When the reaction Cl* + Hf(MeCp)2Me(OMe) → OMe* + Hf(MeCp)2MeCl (Hf(MeCp)2Me(OMe) = methoxo(methyl)bis(methylcyclopentadienyl)hafnium) on α-cristobalite SiO2(101) with 4.9 Cl per nm² (1.63 nm² cell) is calculated with HSE06-D3(BJ)//r2SCAN+rVV10 (remark: r2SCAN+rVV10 missed its lab check on barriers; a higher saddle may lie on the way; an unconfirmed saddle), the activation barrier (from the adsorbed state) is 0.91 eV and the transition-state energy (relative to the separated reactants) is 0.17 eV. When the reaction F* + MoOCl4 → Cl* + MoOFCl3 on F/TiN(111) (1 ML, adsorbed at the next-layer N sites) (0.93 nm² supercell) is calculated with RPBE//r2SCAN+rVV10 (remark: not checked against measurements; a structure isn't fully relaxed; other bonds change too; the product isn't quite the equation's), the reaction energy (from the separated reactants to the separated products) is 2.34 eV. We ran transition-state theory on rev-vdW-DF2//r2SCAN+rVV10 on the reaction [C6H17N2Si]* + HfCp2Me2 → Me* + [C6H17N2Si]Hf(C5H5)2Me* (HfCp2Me2 = bis(cyclopentadienyl)dimethylhafnium) at a full inhibitor layer of bis(dimethylamino)dimethylsilane (bound by SiMe2(NMe2)2 → SiC6H17N2* + ½ H2; 1.9 per nm²) on clean (0001) surface of ruthenium (lateral cell area 1.57 nm², under 10 Pa of gas) (remark: not checked against measurements; an unconfirmed saddle; with estimated vibrations) and found that its log10 of the net rate per site in s⁻¹, ignoring competing reactions (150 °C) is -23.1, its log10 of the net rate per site in s⁻¹, ignoring competing reactions (250 °C) is -19.3 and its log10 of the net rate per site in s⁻¹, ignoring competing reactions (350 °C) is -16.9. We ran optB88-vdW//r2SCAN+rVV10 on the reaction CoCp(CO)2 → Co(C5H5)(CO)* + CO* (CoCp(CO)2 = dicarbonyl(cyclopentadienyl)cobalt) at a full inhibitor layer of acetylacetone (enol) (bound by Hacac → C5H7O2* + ½ H2; 2.7 per nm²) on clean (0001) surface of cobalt (1.47 nm² supercell) (remark: not checked against measurements; from a constrained structure, not a true saddle; the inhibitors move aside, over an unknown barrier; the top may be a constrained point on the way into the layer) and found that its transition-state energy (relative to the separated reactants) is 0.80 eV and its shift of the transition-state energy by the inhibitor (inhibited less uninhibited surface, each at its best site) is 3.14 eV. When the reaction C6H15OSi* + H2O → C6H16OSi + OH* at a full inhibitor layer of butyl(dimethylamino)dimethylsilane (bound by SiMe2(nBu)(NMe2) + H* → SiC6H15* + C2H7N; 2.5 per nm²) on amorphous HfO₂ film surface with an areal OH density of 6.7/nm² (1.19 nm² supercell) is calculated with r2SCAN+rVV10 (remark: this method missed its lab check on layers' densities and losses; crowded by its periodic images; one patch of a glass that a learned potential made), the activation barrier (from the adsorbed state) is 0.72 eV and the transition-state energy (relative to the separated reactants) is -0.37 eV. When HfCl4 adsorbed on a full inhibitor layer of (dimethylamino)trimethylsilane (bound by SiMe3(NMe2) + H* → SiC3H9* + C2H7N; 3.4 per nm²), less one molecule per cell, on Si(100)-(2×1):OH,H (one pair per dimer, OH confined to one side of the dimer row) (1.18 nm² supercell) is calculated with rev-vdW-DF2//r2SCAN+rVV10 (remark: not checked against measurements), the molecular adsorption energy (negative if bound) is -0.81 eV. When the reaction [C4H9S]* + Cu(hfac)2 → hfac* + [C4H9S]Cu(hfac)* (Cu(hfac)2 = bis(hexafluoroacetylacetonato)copper) at a full inhibitor layer of butanethiol (bound by BuSH → C4H9S* + ½ H2; 6.1 per nm²) on clean (111) surface of copper (1.48 nm² supercell) is calculated with rev-vdW-DF2//r2SCAN+rVV10 (remark: not checked against measurements; a product has no bond to the surface, and might desorb; a surface atom is drawn up, over an unknown barrier), the reaction energy (from the separated reactants to the adsorbed products) is 0.19 eV and the reaction energy (from the separated reactants to the separated products) is 2.87 eV. When the reaction Al(iBu)3 → Al(iBu)2* + iBu* (Al(iBu)3 = triisobutylaluminium) at a full inhibitor layer of butanethiol (bound by BuSH → C4H9S* + ½ H2; 6.1 per nm²) on clean (110) surface of tungsten (lateral cell area 1.48 nm², under 10 Pa of gas) is calculated with transition-state theory on optB88-vdW//r2SCAN+rVV10 (remark: not checked against measurements; from a constrained structure, not a true saddle; the final products' energy is unknown; with estimated vibrations), the log10 of the net rate per site in s⁻¹, ignoring competing reactions (150 °C) is -133.8, the log10 of the net rate per site in s⁻¹, ignoring competing reactions (250 °C) is -109.0 and the log10 of the net rate per site in s⁻¹, ignoring competing reactions (350 °C) is -92.1. When H2 adsorbed on a full inhibitor layer of pyridine (bound by pyridine → C5H4N* + ½ H2; 4.6 per nm²) on clean (110) surface of molybdenum (lateral cell area 1.54 nm², under 10 Pa of gas) is calculated with transition-state theory on r2SCAN+rVV10 (remark: this method missed its lab check on layers' densities and losses), the log10 of the equilibrium fractional coverage by the intact molecule, ignoring reactions (250 °C) is -7.7. We ran transition-state theory on ωB97M-V//r2SCAN+rVV10 on the reaction O-H* + Mo(MeCp)(CO)2(NO) → O-Mo(CO)2(NO)* + MeCpH (Mo(MeCp)(CO)2(NO) = dicarbonyl(methylcyclopentadienyl)(nitrosyl)molybdenum) on amorphous Ta₂O₅ film surface with an areal OH density of 4.7/nm² (lateral cell area 1.27 nm², under 10 Pa of gas) (remark: r2SCAN+rVV10 missed its lab check on sticking probabilities; an upper limit; one patch of a glass that a learned potential made; the slab has a lower form) and found that its Arrhenius activation energy of the reaction from the adsorbed state (250 °C) is 1.59 eV, its log10 of the rate constant of the reaction from the adsorbed state in s⁻¹ (250 °C) is -2.1 and its log10 of the reaction probability per collision (250 °C) is -7.8. When the reaction Ge-H* + MoOCl4 → Ge-MoOCl3* + HCl on Si0.5Ge0.5(100)-(2×1), with one H on each dimer atom (1.22 nm² cell) is calculated with rev-vdW-DF2//r2SCAN+rVV10 (remark: r2SCAN+rVV10 missed its lab check on barriers; one random arrangement of the alloy), the transition-state energy (relative to the separated reactants) is 0.03 eV. When the reaction Ta(NMe2)5 → Ta(NMe2)4* + NMe2* (Ta(NMe2)5 = pentakis(dimethylamido)tantalum) on bare cubic TaN(100), distorted (1.54 nm² cell, gas at 10 Pa) is calculated with transition-state theory on r2SCAN+rVV10 (remark: this method missed its lab check on sticking probabilities; a higher saddle may lie on the way; a structure isn't fully relaxed; the adsorbed molecule has a nearly broken bond; the ideal slab's distortion is peculiar to this cell; the saddle covers only part of the step; the saddle may be that of another motion), the log10 of the net rate per site in s⁻¹, ignoring competing reactions (150 °C) is 4.1, the log10 of the net rate per site in s⁻¹, ignoring competing reactions (250 °C) is 4.1, the log10 of the net rate per site in s⁻¹, ignoring competing reactions (350 °C) is 4.0 and the log10 of the net rate per site in s⁻¹, ignoring competing reactions (450 °C) is 4.0. When the reaction [C6H5O]* + MoCl5 → Cl* + [C6H5O]MoCl4 at a full inhibitor layer of phenol (bound by phenol → C6H5O* + H*; 1.7 per nm²), less one molecule per cell, on amorphous Si₃N₄, surface groups: 4.3 NH₂/nm² + 4.3 NH/nm² (1.16 nm² supercell) is calculated with HSE06-D3(BJ)//r2SCAN+rVV10 (remark: not checked against measurements; from a constrained structure, not a true saddle; its edge-sharing tetrahedra may be unusually reactive; one patch of a glass that a learned potential made; the slab has a lower form), the transition-state energy (relative to the separated reactants) is 0.86 eV. We ran optB88-vdW//r2SCAN+rVV10 on the reaction HfCl4 → HfCl3* + Cl* at a full inhibitor layer of butanethiol (bound by BuSH → C4H9S* + H*; 3.6 per nm²) on unpassivated (111)-oriented CoSi₂ with a terminal Si-Co-Si trilayer (1.10 nm² supercell) (remark: not checked against measurements; an unconfirmed saddle) and found that its transition-state energy (relative to the separated reactants) is -0.07 eV, its activation barrier (from the adsorbed state) is 0.48 eV and its shift of the transition-state energy by the inhibitor (inhibited less uninhibited surface, each at its best site) is 0.75 eV. We ran optB88-vdW//r2SCAN+rVV10 on the reaction C6H12BO3* + H* → C6H13BO3 at a full inhibitor layer of pinacolborane (bound by HBpin + H* → BC6H12O2* + H2; 2.7 per nm²) on amorphous Al2O3 with 7.2 OH per nm² (1.11 nm² cell) (remark: r2SCAN+rVV10 missed its lab check on layers' densities and losses; one patch of a glass that a learned potential made; the slab has a lower form) and found that its activation barrier is 0.64 eV, its reaction energy (to the adsorbed products) is 0.50 eV, its reaction energy (to the separated products) is 1.63 eV and its desorption energy of the gaseous product is 1.13 eV. When the reaction MoCl5 → MoCl4* + Cl* at a full inhibitor layer of 3-hexyne (bound by hexyne + H* → C6H11*; 2.8 per nm²), less one molecule per cell, on w-CoO(0001) with a bridging OH density of 5.7 × 10¹⁴ cm⁻² (Co native oxide model) (lateral cell area 1.40 nm², under 10 Pa of gas) is calculated with transition-state theory on rev-vdW-DF2//r2SCAN+rVV10 (remark: not checked against measurements; this method nearly closes the oxide's gap; with estimated vibrations), the Arrhenius activation energy of the reaction from the adsorbed state (400 °C) is 0.09 eV, the log10 of the rate constant of the reaction from the adsorbed state in s⁻¹ (400 °C) is 12.5 and the log10 of the forward rate per site in s⁻¹, ignoring the reverse reaction (400 °C) is 4.1. When the reaction [C6H6N]* + HfCl4 → Cl* + [C6H6N]HfCl3 at a full inhibitor layer of aniline (bound by aniline + OH* → C6H6N* + H2O; 3.3 per nm²), less one molecule per cell, on hydroxylated h-La₂O₃(0001) with 10.0 OH nm⁻² (1.20 nm² supercell) is calculated with optB88-vdW//r2SCAN+rVV10 (remark: not checked against measurements; the slab has a lower form; the surface has many forms, and lower ones may exist), the reaction energy (from the separated reactants to the separated products) is -0.33 eV. We ran transition-state theory on optB88-vdW//r2SCAN+rVV10 on TiCl4 adsorbed on a full inhibitor layer of acetylacetone (enol) (bound by Hacac + OH* → C5H7O2* + H2O; 2.0 per nm²) on amorphous TiO2 with 4.1 OH per nm² (1.46 nm² cell, gas at 10 Pa) (remark: not checked against measurements; one patch of a glass that a learned potential made; with estimated vibrations) and found that its log10 of the equilibrium fractional coverage by the intact molecule, ignoring reactions (250 °C) is -1.7. We ran r2SCAN+rVV10 on bis(ethylcyclopentadienyl)ruthenium adsorbed on clean (110) surface of tantalum (1.23 nm² supercell) (remark: the adsorbed molecule has a nearly broken bond) and found that its change in the cell's dipole moment on adsorption (positive if its positive end points outward) is 1.01 e Å, its change in work function on adsorption is -1.50 eV, its zero-point correction to the adsorption energy is -0.20 eV and its harmonic entropy of adsorption (250 °C, 1 bar) is -208 J/(mol K).